Task: estimate the TPSSh result for NaAg3HfS4 (Ima2) (remark: doubtful: it includes the strain energy of another functional's geometry).
Answer: energy relative to the P-43m ordering 79.32 meV/atom

Q: What does DFT (r2SCAN) give for wurtzite MnSe (remark: not the ground state)?
A: The net magnetic moment μ is 2.5 μ_B/atom.

Task: estimate the r2SCAN+rVV10 result for CrMn2Br6 (C2/m).
Answer: directionally averaged hole effective mass (harmonic mean) 3.432 mₑ and highest spin magnetic moment among all atomic sites 4.515 μB

Task: estimate the r2SCAN+D3(BJ) result for C20H8Cl4N2 (P21/c) (remark: doubtful: two programs disagree under rVV10).
Answer: cell parameter a 3.885 angstrom